optB86b-vdW predicts that ordered Hf<sub>0.5</sub>Ti<sub>0.5</sub>TaSi<sub>4</sub> [#3] has a volume per atom of 15 Å³ per atom. DFT (PBEsol) predicts that BaSiO<sub>3</sub> [#19] (+1.2% biaxial strain in the (001) plane) has a volume per atom of 16 Å³ per atom.